First-principles data

Formula; Space group; System; Functional; Remark; Result
corderoite (Hg₃S₂Cl₂); I2₁3, cubic; As incorporated on the S sublattice, 1 in 8; r²SCAN; -; "net μ_spin per cell 1 μB; largest local spin magnetic moment μ_spin 0.302 μB"
nadorite (PbSbO₂Cl); -; Ga incorporated on the Pb sublattice, 1 in 6; r²SCAN; -; "net μ_spin per cell 1 μB; largest local spin magnetic moment μ_spin 0.196 μB"
GeSi2N4; P21/m; neutral Ge vacancy, 28-atom cell; PBEsol; -; "net μ_spin per cell 3.999 μB; largest local spin magnetic moment μ_spin 0.612 μB"
defect chalcopyrite manganese thiogallate; -; neutral Ga vacancy (site 1 of 2), 35-atom cell; PBE; -; "net μ_spin per cell 22 μB; largest local spin magnetic moment μ_spin 4.111 μB"
ordered Ge₀.₂₅Si₀.₇₅; P3m1, trigonal; As incorporated on the Ge sublattice, under -1.5% of biaxial strain in the (0001) plane, 1 in 9; PBE; doubtful; "net μ_spin per cell 0.022 μB; largest local spin magnetic moment μ_spin 0.001 μB"
β-InSe; P63/mmc; As substituting for Se, 1 in 16; r2SCAN+D3(BJ); doubtful; "net μ_spin per cell 0.222 μB; largest local spin magnetic moment μ_spin 0.047 μB"
ordered Ga₀.₅Al₁.₅O₃; R-3, rhombohedral; Pb incorporated on the Ga sublattice, 1 in 4; PBEsol; -; "net μ_spin per cell 0.926 μB; largest local spin magnetic moment μ_spin 0.236 μB"
Zn₂SiGeAs₄; I-4, tetragonal; Fe incorporated on the Ge sublattice, 1 in 4; PBE; -; "net μ_spin per cell 3.999 μB; largest local spin magnetic moment μ_spin 2.960 μB"
demicheleite-(Br) (bismuth sulfobromide); -; Ge incorporated on the Bi sublattice, 1 in 8; PBE+D3(BJ); -; "net μ_spin per cell 1 μB; largest local spin magnetic moment μ_spin 0.163 μB"
cobalt aluminide; P2₁3, cubic; neutral Al on the Co site, 32-atom cell; PBE; doubtful; net μ_spin per cell 2.561 μB
BST50; P4mm, tetragonal; neutral Ti vacancy (6-fold site), 30-atom cell; rev-vdW-DF2; doubtful: the moment doesn't fit the electron count, so bands are partly filled on this k-mesh; "net μ_spin per cell 3.874 μB; largest local spin magnetic moment μ_spin 0.430 μB"
molybdenum sulfide selenide; P-3m1, trigonal; N incorporated on the S sublattice (site 2 of 2), 1 in 12; rev-vdW-DF2; doubtful; "net μ_spin per cell 0.166 μB; largest local spin magnetic moment μ_spin 0.031 μB"
ZrSiC₂; P6₃mc, hexagonal; Sc incorporated on the Zr sublattice, 25% Sc; rSCAN; doubtful: the moment doesn't fit the electron count, so bands are partly filled on this k-mesh; "net μ_spin per cell 0.673 μB; largest local spin magnetic moment μ_spin 0.187 μB"
BeSO4; I-4; neutral Be vacancy, 30-atom cell; PBEsol; -; "net μ_spin per cell 2 μB; largest local spin magnetic moment μ_spin 0.247 μB"
Li₂ZnSnSe₄; I-4, tetragonal; Fe incorporated on the Zn sublattice, 1 in 4; LDA; -; "net μ_spin per cell 4 μB; largest local spin magnetic moment μ_spin 3.269 μB"
PbGeSi₁₄; P-42m, tetragonal; In incorporated on the Si sublattice (site 5 of 5), 1 in 28; optB88-vdW; doubtful; "net μ_spin per cell 0.035 μB; largest local spin magnetic moment μ_spin 0.005 μB"
cubic barium manganite; -; neutral interstitial O, 40-atom cell; WC; -; "net μ_spin per cell 0.003 μB; largest local spin magnetic moment μ_spin 2.458 μB"
Cd₂HgS₃; Cm, monoclinic; Sb incorporated on the S sublattice (next to 2 Cd and 2 Hg), 1 in 15; PBEsol+D3; doubtful; "net μ_spin per cell 0.000 μB; largest local spin magnetic moment μ_spin 0.000 μB"
Bi3Te2Se; P3m1; Cl substituting for Se (site 1 of 2), 1 in 6; HSE06; doubtful; "net μ_spin per cell 0.500 μB; largest local spin magnetic moment μ_spin 0.065 μB"
Si6CN7; Pm; far pair; PBEsol; -; "net μ_spin per cell 2 μB; largest local spin magnetic moment μ_spin 0.348 μB; pair association energy (negative favors association) -0.055 eV"
2H-molybdenum disulfide; -; neutral Mo vacancy, 24-atom cell; LDA; doubtful: the moment doesn't fit the electron count, so bands are partly filled on this k-mesh; "net μ_spin per cell 1.65 μB; largest local spin magnetic moment μ_spin 0.212 μB"
rutile germanium dioxide; -; P incorporated on the O sublattice, under -2% of biaxial strain in the (001) plane, 1 in 16; PBE; -; "net μ_spin per cell 1 μB; largest local spin magnetic moment μ_spin 0.365 μB"
ordered Sc₀.₇₅Al₀.₂₅N; C2/m, monoclinic; neutral Al vacancy, 32-atom cell; r2SCAN+D3(BJ); doubtful: the moment doesn't fit the electron count, so bands are partly filled on this k-mesh; "net μ_spin per cell 1.608 μB; largest local spin magnetic moment μ_spin 0.212 μB"
lanthanum yttrium oxide; R32, rhombohedral; Sr incorporated on the Y sublattice, 1 in 6; PBEsol; doubtful: the moment doesn't fit the electron count, so bands are partly filled on this k-mesh; "net μ_spin per cell 0.560 μB; largest local spin magnetic moment μ_spin 0.084 μB"
MgZn₂S₂Se; P3m1, trigonal; P incorporated on the Se sublattice, under +1.5% of biaxial strain in the (0001) plane (on the ordered crystal's own axes), 1 in 4; HSE06; doubtful; "net μ_spin per cell 0.000 μB; largest local spin magnetic moment μ_spin 0.000 μB"
lanthanum tantalate; Cmc2₁, orthorhombic; Hf incorporated on the Ta sublattice, 1 in 4; r²SCAN; -; "net μ_spin per cell 1 μB; largest local spin magnetic moment μ_spin 0.113 μB"
β-silicon nitride; -; S incorporated on the N sublattice (site 1 of 2), 1 in 16; WC; doubtful; "net μ_spin per cell 0.150 μB; largest local spin magnetic moment μ_spin 0.010 μB"
Al₂Ga₂PSb₃; Amm2, orthorhombic; neutral interstitial P, 32-atom cell; PBEsol; doubtful: the moment doesn't fit the electron count, so bands are partly filled on this k-mesh; "net μ_spin per cell 0.861 μB; largest local spin magnetic moment μ_spin 0.193 μB"
huntite-type YFe₃B₄O₁₂; R32, rhombohedral; N incorporated on the O sublattice (site 3 of 3), 8.33% N; PBE; not the ground state; "net μ_spin per cell 13.93 μB; largest local spin magnetic moment μ_spin 4.066 μB"
CsAs₄F₁₃; I-4, tetragonal; O incorporated on the F sublattice (site 2 of 4), 1 in 26; PBE; -; "net μ_spin per cell 1 μB; largest local spin magnetic moment μ_spin 0.470 μB"
lithium hexafluorohafnate; P-31m, trigonal; neutral Hf on the Li site, 27-atom cell; PBE; -; net μ_spin per cell 0.999 μB
delafossite silver gallium oxide; R-3m, rhombohedral; neutral Ga vacancy, 28-atom cell; PBEsol; doubtful; "net μ_spin per cell 0.306 μB; largest local spin magnetic moment μ_spin 0.025 μB"